Simulation summary

[r2SCAN+rVV10] ThSeS [P4/nmm]: compression modulus = 92 GPa
[GGA-PBE] ScAl3O3N2 [R3m]: calculated minimum direct band gap = 3.80 eV